Calculated properties

Se at the S position (Se$_{S}$) (next to 3 Al and 1 Ga) in triclinic GaAlS$_3$ in P$\bar{1}$ (substitution level 1/18) was studied in HSE06@PBE (remark: doubtful: the cells may differ in a second way, such as a distortion that only some of them made, so their differences needn't come from the stated change), where its calculated widest gap near the Fermi level equals 2.560 eV and its calculated gap between filled and empty levels equals 2.560 eV.
In experiments on undoped Li3PO4 (γ, Pnma), the band gap is 8.0 eV (single crystal). A neutral P vacancy in beta-Li3PO4 in Pmn21 (32-atom cell) was studied in LDA, where its calculated widest gap near the Fermi level equals 3.493 eV and its calculated gap between filled and empty levels equals 0.644 eV.